When Ge2V2Te5 (P3m1, #156) is calculated with r2SCAN+rVV10, the largest on-site spin moment is 2.565 μ_B. We ran GFN1-xTB (tight binding) on SnSi3C4 (Pmm2, #25) and found that its transverse acoustic velocity vT in polycrystalline form is 5.143 km s⁻¹ and its θD from the mean sound velocity is 748.6 K. When TaMoSeSTe2 (P3m1) is calculated with DFT-r2SCAN, the mean density of states in a window of roughly ±0.2 eV centred on EF is 0.516 states/eV per atom. When SrPbTi2O6 (P4/mmm) (at 12 GPa) is calculated with WC, the theoretical energy gap is 2.0 eV. Measurements on Pb0.5Sr0.5TiO3 (alloy) find an optical gap of 3.55 eV (film). When WMo3Te8 (Pm, #6) is calculated with DFT (LDA), the mean density of states in a window of roughly ±0.4 eV centred on EF is 0.360 states/eV per atom. We ran DFT-PBEsol on a 2D sheet of W3Se5S (isotropic in-plane strain of +1%) (remark: doubtful) and found that its ionization potential (IP) is 5.2 eV. We ran HSE06@PBE on a 2D sheet of Ga2SeS and found that its theoretical energy gap is 3.1 eV. We ran PET-MAD-S 1.6 (machine-learned potential) on YSc2InN4 (Cm, #8) and found that its V/N is 12 A^3/atom. We ran MACE-MPA-0 (machine-learned potential) on RuNiCuAl (P4mm, #99) and found that its single-crystal elastic constant C44 is 120.9 GPa, its Hill-averaged Poisson ratio is 0.338, its polycrystalline longitudinal elastic wave velocity vl is 5.644 km s⁻¹, its transverse acoustic velocity vT in polycrystalline form is 2.791 km s⁻¹ and its θD from the mean sound velocity is 402.8 K. We ran DFT-PBEsol on MgZnHf2O6 (R3, #146) ((11-20) in-plane biaxial strain of +1%, no out-of-plane cell relaxation) and found that its E(ε) − E(0) is 2.473 meV per atom and its half-trace of the in-plane stress tensor (compression negative) is 3.830 GPa. When Mg3Hf2O7 (Cmc21, #36) (under biaxial strain of +3% in the (001) plane) is calculated with DFT-PBEsol, the electron effective mass is 0.39 mₑ. We ran DFT (LDA) on K2TaVS6 (P4/mmm, #123) and found that its heat of formation is -1.0 eV atom⁻¹. When Li3BiSe3 (R3c, #161) is calculated with LAK, the heat of formation is -1.0 eV atom⁻¹. We ran DFT-r2SCAN on Cu2Fe2PAs (P4mm, #99) and found that its net magnetization is 0.1 μB per atom. When AuAlO2 (I4mm, #107) (under an applied pressure of 8 GPa) is calculated with rev-vdW-DF2+U, the mean density of states in a window of roughly ±0.2 eV centred on EF is 0.424 states/eV per atom and the ⟨vF⟩ is 3.077 10⁵ m/s. When Sn2AsBr (Amm2, #38) is calculated with DFT (LDA) (remark: doubtful), the mean density of states in a window of roughly ±0.2 eV centred on EF is 0.195 states/eV per atom. When WVO4 (Cmmm) is calculated with SevenNet-0 (machine-learned potential) (remark: doubtful: it relaxed to a cell whose proportions differ from the given one's by over 8%), the bulk modulus is 183 GPa. We ran SevenNet-0 (machine-learned potential) on NaGdTi2O6 (I-42m, #121) and found that its heat of formation is -3.0 eV atom⁻¹. When strontium titanate (Pm-3m, #221) (lattice parameters set to SrHfO3 values) is calculated with DFT-PBEsol, the nearest-neighbor distance averaged over all atoms is 2.216 Å and the average of the 6 shortest interatomic distances from the Ti site is 2.046 Å. When SrMg2 (Cmcm) is calculated with DFT-r2SCAN, the theoretical energy gap is 0.0 eV. We ran rev-vdW-DF2 on PbZrTe3 (R3m) and found that its lattice parameter a is 4.096 Å, its c is 33.29 Å, its D_calc is 7.017 g/cm^3 and its nearest-neighbor distance averaged over all atoms is 2.949 Å. We ran DFT-PBEsol on a 2D sheet of Hf2SSe2Te (isotropic in-plane strain of +1.6%) and found that its nearest-neighbor distance averaged over all atoms is 2.630 Å, its vertical height h between the lowest and highest atoms is 3.405 Å, its shortest center-to-vertex distance in the Hf coordination polyhedron is 2.530 Å and its first-shell Hf bond distance (max.) is 2.888 Å. When WMoO6 (P4/mmm, #123) is calculated with vdW-DF-cx, the heat of formation is -2.1 eV atom⁻¹. When antifluorite sodium oxide (+1.5% shear deformation between [001] and [110]) is calculated with DFT (LDA) (remark: doubtful), the directional harmonic mean hole mass ⟨1/mh*⟩⁻¹ is 1.503 mₑ.